Crystal & Space group & System & Theory & Remark & Result \\
\hline
Zn3Si & Cmmm, orthorhombic & - & hybrid DFT (HSE06) & - & D(E) averaged from about 0.2 eV below to about 0.2 eV above EF 0.280 states/eV per atom; mean Fermi velocity ⟨vF⟩ 12.28 10⁵ m/s \\
MgAg2Cu & I4/mmm & - & DFT (r2SCAN) & - & D(E) averaged from about 0.2 eV below to about 0.2 eV above EF 0.282 states/eV per atom; mean Fermi velocity ⟨vF⟩ 12.74 10⁵ m/s \\
B3AlAsSb3 & P3m1, trigonal & - & DFT (PBEsol) & - & D(E) averaged from about 0.2 eV below to about 0.2 eV above EF 0.212 states/eV per atom \\
Sc2SnN & R-3m, rhombohedral & - & DFT (PBEsol) & - & D(E) averaged from about 0.2 eV below to about 0.2 eV above EF 0.278 states/eV per atom; mean Fermi velocity ⟨vF⟩ 5.644 10⁵ m/s; Voigt–Reuss–Hill shear modulus 73.92 GPa; E_VRH 182.8 GPa; c11 231.9 GPa; c12 65.04 GPa \\
FeSi2 & P4/mmm & +2% uniaxial strain along [001], other dimensions held & hybrid DFT (HSE06) & - & D(E) averaged from about 0.2 eV below to about 0.2 eV above EF 0.302 states/eV per atom; mean Fermi velocity ⟨vF⟩ 3.024 10⁵ m/s; elastic strain energy 7.432 meV atom⁻¹; σ_uniaxial (tensile > 0) 9.888 GPa \\
RuRh2 & Immm, orthorhombic & - & SCAN+rVV10 & - & D(E) averaged from about 0.2 eV below to about 0.2 eV above EF 0.859 states/eV per atom; mean Fermi velocity ⟨vF⟩ 5.315 10⁵ m/s \\
Mg3Ca & Fm-3m, cubic & - & HSEsol & doubtful: the k-mesh, or the interpolation on it, may be too coarse & D(E) averaged from about 0.2 eV below to about 0.2 eV above EF 0.466 states/eV per atom; mean Fermi velocity ⟨vF⟩ 7.756 10⁵ m/s \\
Sn3Si6C & Imm2 & +2% biaxial strain in the (001) plane & hybrid DFT (HSE06) & - & D(E) averaged from about 0.2 eV below to about 0.2 eV above EF 0.087 states/eV per atom; elastic strain energy 7.533 meV atom⁻¹; average of the two in-plane principal stresses (tension taken as positive) 2.788 GPa \\
HfSi2 & P6_222, hexagonal & using the VSi2 cell parameters & DFT (PBEsol) & - & D(E) averaged from about 0.2 eV below to about 0.2 eV above EF 0.340 states/eV per atom \\
LiNiP & P4/nmm, tetragonal & - & WC & - & D(E) averaged from about 0.2 eV below to about 0.2 eV above EF 0.672 states/eV per atom \\
MoVSe4 & P-6m2, hexagonal & using the MoVS4 cell parameters & DFT-LDA & - & D(E) averaged from about 0.2 eV below to about 0.2 eV above EF 0.545 states/eV per atom; largest on-site spin moment 0.000 μ_B \\
In2Al2N3As & Pm, monoclinic & - & hybrid DFT (HSE06) & - & D(E) averaged from about 0.2 eV below to about 0.2 eV above EF 0.085 states/eV per atom \\